Simulation summary

| Formula | Space group | Functional | Heat of formation [eV atom⁻¹] |
|---|---|---|---|
| Mn2As | P4/nmm, no. 129 | r²SCAN | -0.36 |
| LaCu2Al3 | P6/mmm, no. 191 | r²SCAN | -0.48 |
| LiCa3Y4Ir16 | P-43m, no. 215 | r²SCAN | -0.68 |
| Rh2AlGe2 | P3m1, no. 156 | r2SCAN+rVV10 | -0.56 |